a-InGaO (In:Ga = 1:2), Ga atom (bonded to 4 O at 1.83 to 1.91 Å), defect-free, quenched sample 7 / DFT (r2SCAN) (remark: such values missed their lab check; a learned potential made the glass) / NQCC C_Q for Ga-71 16.6 MHz / asymmetry ηQ of the quadrupole coupling tensor 0.68
a-InGaO (In:Ga = 1:1), Ga atom (bonded to 4 O; 3.97 Å from the defect) at an O vacancy with one H 2.4 Å away (charge -1; as H on metal; the missing O was bonded to 1 In and 2 Ga; the metals nearest to the vacant site are Ga at 1.3 Å, In at 1.9 Å, Ga at 2.2 Å, Ga at 3.6 Å and In at 3.6 Å) / LAK on r2SCAN geometries (remark: such values missed their lab check; a learned potential made the glass; metals trap two of the electrons, and in HSE06 such forms are almost never as stable as charge +1) / NQCC C_Q for Ga-71 -8.0 MHz
a-GaZnO (Ga:Zn = 1:5), Ga atom (bonded to 4 O; 3.20 Å from the defect) at an O vacancy (charge +2; the missing O was bonded to 1 Ga and 3 Zn; nearest metals Zn at 2.2 Å, Zn at 2.4 Å, Zn at 2.8 Å, Ga at 2.9 Å and Ga at 3.1 Å) / DFT (r2SCAN) (remark: such values missed their lab check; a learned potential made the glass; includes a lasting rearrangement of the glass) / NQCC C_Q for Ga-71 17.9 MHz / asymmetry ηQ of the quadrupole coupling tensor 0.26
a-GaZnO (Ga:Zn = 2:1), Ga atom (bonded to 5 O; 3.60 Å from the defect) at an O vacancy holding one H (charge +1; as H on metal; the missing O was bonded to 2 Ga and 1 Zn; nearest metals Ga at 1.7 Å, Zn at 1.8 Å, Ga at 3.0 Å, Zn at 3.3 Å and Ga at 3.5 Å) / HSE06 on r2SCAN geometries (remark: such values missed their lab check; a learned potential made the glass; the sign means little, as η is near 1) / NQCC C_Q for Ga-71 -11.8 MHz
a-GaZnO (Ga:Zn = 5:1), Ga atom (bonded to 4 O; 2.88 Å from the defect) at interstitial H (charge -1; as H on metal; nearest metals Ga at 1.6 Å, Ga at 1.6 Å, Ga at 2.9 Å, Ga at 3.0 Å and Ga at 3.3 Å) / DFT (r2SCAN) (remark: such values missed their lab check; a learned potential made the glass; usually not the lowest form at this charge; the sign means little, as η is near 1) / NQCC C_Q for Ga-71 14.7 MHz / asymmetry ηQ of the quadrupole coupling tensor 0.91
a-GaZnO (Ga:Zn = 1:2), Ga atom (bonded to 5 O; 2.98 Å from the defect) at an O vacancy (charge +2; the missing O was bonded to 2 Ga and 1 Zn; nearest metals Zn at 2.8 Å, Ga at 2.9 Å, Ga at 3.0 Å, Zn at 3.0 Å and Ga at 3.3 Å) / LAK on r2SCAN geometries (remark: such values missed their lab check; a learned potential made the glass; includes a lasting rearrangement of the glass) / NQCC C_Q for Ga-71 23.7 MHz
amorphous Ga2O3, Ga atom (bonded to 4 O; to 5 O without the defect; 1.84 Å from the defect) at an O vacancy (charge 0; the missing O was bonded to 3 Ga; nearest metals Ga at 1.6 Å, Ga at 1.8 Å, Ga at 2.1 Å, Ga at 3.1 Å and Ga at 3.3 Å) / LAK on r2SCAN geometries (remark: such values missed their lab check; a learned potential made the glass) / NQCC C_Q for Ga-71 -4.9 MHz
a-InGaO (In:Ga = 2:1), Ga atom (neighbours O at 1.81, 1.82 and 1.85 Å; H at 1.65 Å; nearest metal In at 3.21 Å; 1.65 Å from the defect) at an O vacancy holding one H (charge +1; as H on metal; the missing O was bonded to 2 In and 1 Ga; nearest metals Ga at 1.9 Å, In at 2.1 Å, In at 2.7 Å, In at 3.3 Å and In at 3.5 Å) / HSE06 on r2SCAN geometries (remark: such values missed their lab check; a learned potential made the glass) / NQCC C_Q for Ga-71 9.8 MHz / asymmetry ηQ of the quadrupole coupling tensor 0.46
amorphous In-Ga-Zn oxide (In:Ga:Zn = 5:1:6), Ga atom (bonded to 4 O; 3.93 Å from the defect) at an O vacancy with one H 3.3 Å away (charge -1; as H on metal; the missing O was bonded to 2 In and 2 Zn; the metals nearest to the vacant site are In at 1.6 Å, Zn at 1.8 Å, Zn at 2.0 Å, Zn at 2.3 Å and Zn at 3.6 Å) / DFT (r2SCAN) (remark: such values missed their lab check; a learned potential made the glass; it may ionize in a larger cell; metals trap two of the electrons, and in HSE06 such forms are almost never as stable as charge +1) / NQCC C_Q for Ga-71 -17.0 MHz / asymmetry ηQ of the quadrupole coupling tensor 0.26
amorphous InGaZnO_x (In/Ga/Zn molar ratio 2/3/1), Ga atom (bonded to 5 O; 3.50 Å from the defect) at interstitial H (charge -1; as H on metal; nearest metals Ga at 1.6 Å, In at 1.9 Å, Ga at 2.9 Å, In at 3.3 Å and Ga at 3.4 Å) / HSE06 on r2SCAN geometries (remark: such values missed their lab check; a learned potential made the glass; usually not the lowest form at this charge; includes a lasting rearrangement of the glass) / NQCC C_Q for Ga-71 -31.6 MHz
amorphous InGaZnO_x (In/Ga/Zn molar ratio 4/2/3), Ga atom (with a share of the trapped electrons; neighbours O at 1.84, 1.90 and 2.02 Å; nearest metal Zn at 2.50 Å; 1.49 Å from the defect) at an O vacancy (charge 0; the missing O was bonded to 1 In, 1 Ga and 2 Zn; nearest metals Ga at 1.5 Å, Zn at 1.7 Å, Zn at 2.1 Å, In at 2.4 Å and Zn at 3.4 Å) / LAK on r2SCAN geometries (remark: such values missed their lab check; a learned potential made the glass; the sign means little, as η is near 1) / NQCC C_Q for Ga-71 25.2 MHz / asymmetry ηQ of the quadrupole coupling tensor 0.90
amorphous In-Ga-Zn oxide (In:Ga:Zn = 1:3:2), Ga atom (bonded to 5 O; to 4 O without the defect; 3.35 Å from the defect) at an O vacancy holding two H (charge 0; as two H on metals; the missing O was bonded to 1 Ga and 3 Zn; nearest metals Zn at 1.7 Å, Zn at 2.0 Å, Ga at 2.3 Å, Zn at 2.9 Å and Ga at 3.2 Å) / HSE06 on r2SCAN geometries (remark: such values missed their lab check; a learned potential made the glass) / NQCC C_Q for Ga-71 21.9 MHz
amorphous InGaZnO_x (In/Ga/Zn molar ratio 1/2/1), Ga atom (bonded to 5 O at 1.88 to 2.00 Å), defect-free, quenched sample 7 / DFT (r2SCAN) (remark: such values missed their lab check; a learned potential made the glass) / NQCC C_Q for Ga-71 -9.5 MHz / asymmetry ηQ of the quadrupole coupling tensor 0.89
amorphous InGaZnO4, Ga atom (bonded to 4 O; 3.73 Å from the defect) at interstitial H (charge +1; as a hydroxyl; nearest metals Ga at 2.6 Å, In at 2.7 Å, In at 2.7 Å, Ga at 3.0 Å and Zn at 3.4 Å) / LAK on r2SCAN geometries (remark: such values missed their lab check; a learned potential made the glass; includes a lasting rearrangement of the glass) / NQCC C_Q for Ga-71 20.7 MHz
amorphous In-Ga-Zn oxide (In:Ga:Zn = 1:4:1), Ga atom (bonded to 4 O at 1.83 to 1.87 Å) (the 2nd highest in coupling of 3 such), defect-free, quenched sample 6 / DFT (r2SCAN) (remark: such values missed their lab check; a learned potential made the glass) / NQCC C_Q for Ga-71 -14.9 MHz / asymmetry ηQ of the quadrupole coupling tensor 0.81
a-GaZnO (Ga:Zn = 1:1), Ga atom (bonded to 4 O at 1.83 to 1.88 Å) (the 3rd highest in coupling of 3 such), defect-free, quenched sample 6 / DFT (r2SCAN) (remark: such values missed their lab check; a learned potential made the glass) / NQCC C_Q for Ga-71 -17.3 MHz / asymmetry ηQ of the quadrupole coupling tensor 0.89
amorphous InGaZnO_x (In/Ga/Zn molar ratio 3/1/1), Ga atom (bonded to 5 O; 3.27 Å from the defect) at interstitial H (charge -1; as H on metal; nearest metals Zn at 1.7 Å, In at 1.8 Å, Zn at 2.8 Å, Ga at 3.1 Å and In at 3.2 Å) / LAK on r2SCAN geometries (remark: such values missed their lab check; a learned potential made the glass; usually not the lowest form at this charge) / NQCC C_Q for Ga-71 14.3 MHz
amorphous InGaZnO_x (In/Ga/Zn molar ratio 2/1/3), Ga atom (bonded to 4 O; 3.58 Å from the defect) at an O vacancy (charge 0; the missing O was bonded to 1 Ga and 3 Zn; nearest metals Ga at 1.6 Å, Zn at 1.7 Å, Zn at 1.9 Å, Zn at 2.4 Å and Zn at 3.4 Å) / HSE06 on r2SCAN geometries (remark: such values missed their lab check; a learned potential made the glass) / NQCC C_Q for Ga-71 5.4 MHz
amorphous In-Ga oxide (In:Ga = 1:5), Ga atom (bonded to 4 O; 3.00 Å from the defect) at interstitial H (charge -1; as a hydroxyl; nearest metals Ga at 2.6 Å, Ga at 2.6 Å, Ga at 2.7 Å, Ga at 2.8 Å and Ga at 3.0 Å) / HSE06 on r2SCAN geometries (remark: such values missed their lab check; a learned potential made the glass; metals trap two of the electrons, and in HSE06 such forms are almost never as stable as charge +1; includes a lasting rearrangement of the glass) / NQCC C_Q for Ga-71 14.8 MHz
amorphous InGaZnO_x (In/Ga/Zn molar ratio 3/2/1), Ga atom (bonded to 4 O at 1.83 to 1.95 Å), defect-free, quenched sample 8 / HSE06 on r2SCAN geometries (remark: such values missed their lab check; a learned potential made the glass) / NQCC C_Q for Ga-71 24.7 MHz
amorphous InGaZnO_x (In/Ga/Zn molar ratio 2/1/1), Ga atom (neighbours O at 1.86, 1.91, 1.96 and 1.97 Å; H at 1.79 Å; nearest metal Zn at 2.88 Å; 1.7 Å from the defect) at an O vacancy holding two H (charge +2; as one H on metal and a hydroxyl; the missing O was bonded to 1 In, 2 Ga and 1 Zn; nearest metals Ga at 1.7 Å, Zn at 2.0 Å, In at 2.2 Å, Ga at 2.9 Å and In at 3.8 Å) / LAK on r2SCAN geometries (remark: such values missed their lab check; a learned potential made the glass) / NQCC C_Q for Ga-71 28.2 MHz / asymmetry ηQ of the quadrupole coupling tensor 0.06
amorphous InGaZnO_x (In/Ga/Zn molar ratio 5/1/3), Ga atom (bonded to 5 O; 3.73 Å from the defect) at an O vacancy holding two H (charge +2; as one H on metal and a hydroxyl; the missing O was bonded to 2 In and 2 Zn; nearest metals In at 1.9 Å, Zn at 2.1 Å, Zn at 2.2 Å, In at 2.6 Å and Zn at 3.7 Å) / LAK on r2SCAN geometries (remark: such values missed their lab check; a learned potential made the glass; the sign means little, as η is near 1) / NQCC C_Q for Ga-71 -9.6 MHz
amorphous In-Ga-Zn oxide (In:Ga:Zn = 1:3:6), Ga atom (bonded to 4 O at 1.81 to 1.87 Å), defect-free, quenched sample 8 / HSE06 on r2SCAN geometries (remark: such values missed their lab check; a learned potential made the glass) / NQCC C_Q for Ga-71 18.6 MHz